Simulation summary

## VMoO5 in P4/n, +2.4% biaxial strain in the (001) plane, other dimensions held
DFT (LDA) results
total magnetic moment per atom: 0.00 μB per atom